Calculations on tetragonal Hf2ZrMn (P4/mmm) with r2SCAN yield a mean atoms-in-molecules (AIM) basin volume for Hf of 21.2 Å3, a mean atoms-in-molecules (AIM) basin volume for Zr of 20.3 Å3 and a mean atoms-in-molecules (AIM) basin volume for Mn of 19.5 Å3.
Calculations on monoclinic Co5Pt7 (Cm) with r2SCAN yield a mean atoms-in-molecules (AIM) basin volume for Co of 10.2 Å3 and a mean atoms-in-molecules (AIM) basin volume for Pt of 16.3 Å3.
Calculations on Cs2TlZrOF5 (I4mm) with r2SCAN yield a mean atoms-in-molecules (AIM) basin volume for Cs of 36.8 Å3, a mean atoms-in-molecules (AIM) basin volume for Tl of 28.1 Å3, a mean atoms-in-molecules (AIM) basin volume for Zr of 10.1 Å3, a mean atoms-in-molecules (AIM) basin volume for O of 18.7 Å3 and a mean atoms-in-molecules (AIM) basin volume for F of 16.6 Å3.
With r²SCAN+rVV10, we obtain for C16H18Cl2N2Pd (P-1) a mean atoms-in-molecules (AIM) basin volume for N of 11.7 Å3, a mean atoms-in-molecules (AIM) basin volume for H of 6.3 Å3, a mean atoms-in-molecules (AIM) basin volume for Pd of 18.8 Å3, a mean atoms-in-molecules (AIM) basin volume for C of 10.1 Å3 and a mean atoms-in-molecules (AIM) basin volume for Cl of 31.5 Å3.
Calculations on SrFe4Ge6 (I-42m) with r2SCAN yield a mean atoms-in-molecules (AIM) basin volume for Sr of 16.6 Å3, a mean atoms-in-molecules (AIM) basin volume for Fe of 12.3 Å3 and a mean atoms-in-molecules (AIM) basin volume for Ge of 19.0 Å3.
With r²SCAN+rVV10, we obtain for triclinic C12H32CuLi2O18 (P1) a mean atoms-in-molecules (AIM) basin volume for Li of 3.0 Å3, a mean atoms-in-molecules (AIM) basin volume for Cu of 11.4 Å3, a mean atoms-in-molecules (AIM) basin volume for H of 3.7 Å3, a mean atoms-in-molecules (AIM) basin volume for C of 6.3 Å3 and a mean atoms-in-molecules (AIM) basin volume for O of 16.2 Å3.
With r2SCAN, we obtain for monoclinic Ba4PdIn (P21/m) a mean atoms-in-molecules (AIM) basin volume for Ba of 35.6 Å3, a mean atoms-in-molecules (AIM) basin volume for Pd of 43.6 Å3 and a mean atoms-in-molecules (AIM) basin volume for In of 62.2 Å3.
Calculations on monoclinic Sc6PTe5 (C2/m) with r2SCAN yield a mean atoms-in-molecules (AIM) basin volume for Sc of 12.3 Å3, a mean atoms-in-molecules (AIM) basin volume for P of 29.8 Å3 and a mean atoms-in-molecules (AIM) basin volume for Te of 38.2 Å3.
With r²SCAN+rVV10, we obtain for C13H16ClN3O2S (P-1) a mean atoms-in-molecules (AIM) basin volume for C of 9.3 Å3, a mean atoms-in-molecules (AIM) basin volume for H of 5.4 Å3, a mean atoms-in-molecules (AIM) basin volume for O of 17.7 Å3, a mean atoms-in-molecules (AIM) basin volume for N of 13.4 Å3, a mean atoms-in-molecules (AIM) basin volume for S of 31.0 Å3 and a mean atoms-in-molecules (AIM) basin volume for Cl of 30.2 Å3.
With r2SCAN, we obtain for monoclinic AmMoO5 (P21/c) a mean atoms-in-molecules (AIM) basin volume for Am of 15.5 Å3, a mean atoms-in-molecules (AIM) basin volume for Mo of 10.0 Å3 and a mean atoms-in-molecules (AIM) basin volume for O of 14.7 Å3.
Calculations on monoclinic Y5Ni2 (C2/c) with r2SCAN yield a mean atoms-in-molecules (AIM) basin volume for Y of 22.2 Å3 and a mean atoms-in-molecules (AIM) basin volume for Ni of 34.4 Å3.
Calculations on Bi3O4F (C2) with r2SCAN yield a mean atoms-in-molecules (AIM) basin volume for Bi of 21.1 Å3, a mean atoms-in-molecules (AIM) basin volume for O of 15.0 Å3 and a mean atoms-in-molecules (AIM) basin volume for F of 17.6 Å3.
With r²SCAN+U, we obtain for orthorhombic Ag2CuF4 (Cmmm) a mean atoms-in-molecules (AIM) basin volume for Ag of 20.3 Å3, a mean atoms-in-molecules (AIM) basin volume for Cu of 8.7 Å3 and a mean atoms-in-molecules (AIM) basin volume for F of 13.2 Å3.
Calculations on tetragonal MgHfAuIn (P4mm) with r2SCAN yield a mean atoms-in-molecules (AIM) basin volume for Mg of 6.3 Å3, a mean atoms-in-molecules (AIM) basin volume for Hf of 16.5 Å3, a mean atoms-in-molecules (AIM) basin volume for Au of 28.1 Å3 and a mean atoms-in-molecules (AIM) basin volume for In of 29.2 Å3.
With r2SCAN, we obtain for monoclinic Mg2FeGe2 (C2/m) a mean atoms-in-molecules (AIM) basin volume for Mg of 6.6 Å3, a mean atoms-in-molecules (AIM) basin volume for Fe of 16.9 Å3 and a mean atoms-in-molecules (AIM) basin volume for Ge of 28.7 Å3.
Calculations on orthorhombic Hf2As2TeS (Imm2) with r2SCAN yield a mean atoms-in-molecules (AIM) basin volume for Hf of 13.5 Å3, a mean atoms-in-molecules (AIM) basin volume for As of 23.3 Å3, a mean atoms-in-molecules (AIM) basin volume for Te of 27.7 Å3 and a mean atoms-in-molecules (AIM) basin volume for S of 23.7 Å3.
Calculations on monoclinic TlBa5I5 (C2/m) with r²SCAN+rVV10 yield a mean atoms-in-molecules (AIM) basin volume for Tl of 65.2 Å3, a mean atoms-in-molecules (AIM) basin volume for Ba of 31.9 Å3 and a mean atoms-in-molecules (AIM) basin volume for I of 57.5 Å3.
Calculations on tetragonal Y2RuAlC (P4/mmm) with r2SCAN yield a mean atoms-in-molecules (AIM) basin volume for Y of 15.5 Å3, a mean atoms-in-molecules (AIM) basin volume for Ru of 23.7 Å3, a mean atoms-in-molecules (AIM) basin volume for Al of 28.2 Å3 and a mean atoms-in-molecules (AIM) basin volume for C of 12.6 Å3.
With r2SCAN, we obtain for Sc4CoNi2Au (R-3m) a mean atoms-in-molecules (AIM) basin volume for Sc of 10.9 Å3, a mean atoms-in-molecules (AIM) basin volume for Co of 20.9 Å3, a mean atoms-in-molecules (AIM) basin volume for Ni of 20.7 Å3 and a mean atoms-in-molecules (AIM) basin volume for Au of 27.7 Å3.
With r²SCAN+rVV10, we obtain for triclinic C17H16N4S (P-1) a mean atoms-in-molecules (AIM) basin volume for C of 10.0 Å3, a mean atoms-in-molecules (AIM) basin volume for H of 6.0 Å3, a mean atoms-in-molecules (AIM) basin volume for N of 15.2 Å3 and a mean atoms-in-molecules (AIM) basin volume for S of 31.6 Å3.
With r²SCAN+rVV10, we obtain for LiHgSeI (Pmma) a mean atoms-in-molecules (AIM) basin volume for Li of 4.1 Å3, a mean atoms-in-molecules (AIM) basin volume for Hg of 26.7 Å3, a mean atoms-in-molecules (AIM) basin volume for Se of 37.6 Å3 and a mean atoms-in-molecules (AIM) basin volume for I of 51.7 Å3.
With r2SCAN, we obtain for orthorhombic Pd8AuGe2 (Immm) a mean atoms-in-molecules (AIM) basin volume for Pd of 15.8 Å3, a mean atoms-in-molecules (AIM) basin volume for Au of 17.3 Å3 and a mean atoms-in-molecules (AIM) basin volume for Ge of 12.8 Å3.
Calculations on monoclinic BaZrBr6 (C2/m) with r²SCAN+rVV10 yield a mean atoms-in-molecules (AIM) basin volume for Ba of 29.3 Å3, a mean atoms-in-molecules (AIM) basin volume for Zr of 12.6 Å3 and a mean atoms-in-molecules (AIM) basin volume for Br of 38.8 Å3.
Calculations on trigonal NaYHgCl6 (P-31c) with r²SCAN+rVV10 yield a mean atoms-in-molecules (AIM) basin volume for Na of 9.4 Å3, a mean atoms-in-molecules (AIM) basin volume for Y of 13.9 Å3, a mean atoms-in-molecules (AIM) basin volume for Hg of 19.6 Å3 and a mean atoms-in-molecules (AIM) basin volume for Cl of 32.4 Å3.